A neutral Co-on-Ru antisite in RuIrCo [I4mm] (27-atom cell) was studied in PBEsol+DMFT, where its largest lasting moment of a d shell in the paramagnet equals 0.501 μB and its largest instantaneous moment of a d shell equals 1.586 μB.
Within PBEsol+DMFT, the (010) surface plane of Ba2Cu3O5 [Immm] (film thickness 3.9 Å) is found to have a largest lasting moment of a d shell in the paramagnet of 0.353 μB, a largest instantaneous moment of a d shell of 0.859 μB and a mass enhancement of the quasiparticles of 1.746.
W3Mo [Fm-3m] was studied in PBEsol+DMFT, where its largest lasting moment of a d shell in the paramagnet equals 0.066 μB and its largest instantaneous moment of a d shell equals 1.712 μB.
A neutral iodine vacancy in TlMnSbI6 [P312] (supercell of 27 atoms) was studied in PBEsol+DMFT, where its largest lasting moment of a d shell in the paramagnet equals 4.872 μB and its largest instantaneous moment of a d shell equals 4.885 μB.
Within PBEsol+DMFT, CoPt2Al4 [R-3m] is found to have a largest lasting moment of a d shell in the paramagnet of 0.082 μB, a largest instantaneous moment of a d shell of 1.356 μB and a mass enhancement of the quasiparticles of 1.132.
Tungsten substituting for tantalum in L21 TaCo2Al (1/8 substitution) was studied in PBEsol+DMFT, where its largest lasting moment of a d shell in the paramagnet equals 0.559 μB and its largest instantaneous moment of a d shell equals 1.473 μB.
Ti2Au3 [I4/mmm] was studied in PBEsol+DMFT, where its largest lasting moment of a d shell in the paramagnet equals 0.442 μB, its largest instantaneous moment of a d shell equals 1.699 μB and its mass enhancement of the quasiparticles equals 1.392.
Within PBEsol+DMFT, the (001) surface plane of SrCuMnTe3 [P21/m] (film thickness 9.0 Å) is found to have a largest lasting moment of a d shell in the paramagnet of 4.150 μB and a largest instantaneous moment of a d shell of 4.231 μB.
Within PBEsol+DMFT, Pd substituting for Si in MnFe2Si [Fm-3m] (1 in 8) is found to have a largest lasting moment of a d shell in the paramagnet of 2.868 μB and a largest instantaneous moment of a d shell of 3.178 μB.
Within PBEsol+DMFT, the (001) surface plane of CoNi [C2/m] (film thickness 11.3 Å) is found to have a largest lasting moment of a d shell in the paramagnet of 1.363 μB, a largest instantaneous moment of a d shell of 1.782 μB and a mass enhancement of the quasiparticles of 2.866.
Within PBEsol+DMFT, TiMoSi4 [C2/m] is found to have a largest lasting moment of a d shell in the paramagnet of 0.140 μB, a largest instantaneous moment of a d shell of 1.712 μB and a mass enhancement of the quasiparticles of 1.105.
Within PBEsol+DMFT, silver substituting for ruthenium (next to 6 Co and 6 Ru) in RuCo [R-3m] (25% Ag doping) is found to have a largest lasting moment of a d shell in the paramagnet of 1.273 μB and a largest instantaneous moment of a d shell of 1.773 μB.
Within PBEsol+DMFT, the (11-20) surface plane of FeCoNi2 [P-3m1] (film thickness 4.9 Å) is found to have a largest lasting moment of a d shell in the paramagnet of 2.779 μB and a largest instantaneous moment of a d shell of 2.908 μB.
NiSeS [P213] was studied in PBEsol+DMFT, where its largest lasting moment of a d shell in the paramagnet equals 0.320 μB and its largest instantaneous moment of a d shell equals 1.104 μB.
Within PBEsol+DMFT, TiVAl2 [P4/mmm] is found to have a largest lasting moment of a d shell in the paramagnet of 0.275 μB, a largest instantaneous moment of a d shell of 1.885 μB and a mass enhancement of the quasiparticles of 1.321.
Within PBEsol+DMFT, indium substituting for palladium in CsCl-type MnPd (1/16 substitution) (remark: not the ground state) is found to have a largest lasting moment of a d shell in the paramagnet of 3.980 μB and a largest instantaneous moment of a d shell of 4.056 μB.
Within PBEsol+DMFT, Zr3TaMn8 [Cm] is found to have a largest lasting moment of a d shell in the paramagnet of 0.843 μB and a largest instantaneous moment of a d shell of 2.195 μB.
K2Rh2SeS3 [Cm] was studied in PBEsol+DMFT, where its largest lasting moment of a d shell in the paramagnet equals 0.000 μB and its largest instantaneous moment of a d shell equals 1.161 μB.
V2W3N5 [Cm] was studied in PBEsol+DMFT, where its largest lasting moment of a d shell in the paramagnet equals 0.205 μB and its largest instantaneous moment of a d shell equals 1.725 μB.
RuAgF6 [R-3] was studied in PBEsol+DMFT, where its largest lasting moment of a d shell in the paramagnet equals 2.707 μB and its largest instantaneous moment of a d shell equals 2.906 μB.
Within PBEsol+DMFT, CaCr2O6 [C2/m] is found to have a largest lasting moment of a d shell in the paramagnet of 0.975 μB and a largest instantaneous moment of a d shell of 1.800 μB.
Within PBEsol+DMFT, NiCu3O6 [Cmmm] is found to have a largest lasting moment of a d shell in the paramagnet of 1.171 μB and a largest instantaneous moment of a d shell of 1.546 μB.
Fe4SeS5 [C2] was studied in PBEsol+DMFT, where its largest lasting moment of a d shell in the paramagnet equals 0.247 μB, its largest instantaneous moment of a d shell equals 1.632 μB and its mass enhancement of the quasiparticles equals 1.363.
Within PBEsol+DMFT, MnFe2Ni2 [P4/mmm] is found to have a largest lasting moment of a d shell in the paramagnet of 3.338 μB and a largest instantaneous moment of a d shell of 3.532 μB.
Within PBEsol+DMFT, Cs2LiCoC6N6 [Fm-3m] is found to have a largest lasting moment of a d shell in the paramagnet of 0.030 μB and a largest instantaneous moment of a d shell of 1.252 μB.
Co21B6Ge2 [Fm-3m] was studied in PBEsol+DMFT, where its largest lasting moment of a d shell in the paramagnet equals 0.480 μB and its largest instantaneous moment of a d shell equals 1.561 μB.
Ta substituting for Hf (12-fold site) in Hf6VAs2 [P31m] (1 in 18) was studied in PBEsol+DMFT, where its largest lasting moment of a d shell in the paramagnet equals 0.227 μB and its largest instantaneous moment of a d shell equals 1.871 μB.
Within PBEsol+DMFT, a (100)-oriented film of HfTi2O (thickness ≈ 9 Å, indices referred to the ordered cell) is found to have a largest lasting moment of a d shell in the paramagnet of 0.284 μB, a largest instantaneous moment of a d shell of 1.604 μB and a mass enhancement of the quasiparticles of 1.231.
Within PBEsol+DMFT, hafnium substituting for titanium (site 2 of 3) in ScTi5Co6 [C2/m] (1/10 substitution) is found to have a largest lasting moment of a d shell in the paramagnet of 0.461 μB and a largest instantaneous moment of a d shell of 1.622 μB.
Neutral interstitial fluorine in InMnGaF6 [P312] (supercell of 27 atoms) was studied in PBEsol+DMFT, where its largest lasting moment of a d shell in the paramagnet equals 4.905 μB and its largest instantaneous moment of a d shell equals 4.914 μB.
Bromine substituting for chlorine in VH4O2Cl2 [C2/m] (1/10 substitution) was studied in PBEsol+DMFT (remark: not the ground state), where its largest lasting moment of a d shell in the paramagnet equals 2.970 μB and its largest instantaneous moment of a d shell equals 3.039 μB.
Within PBEsol+DMFT, the (100) surface plane of BaFeSi3 [I4mm] (film thickness 8.5 Å) is found to have a largest lasting moment of a d shell in the paramagnet of 1.884 μB, a largest instantaneous moment of a d shell of 2.318 μB and a mass enhancement of the quasiparticles of 2.339.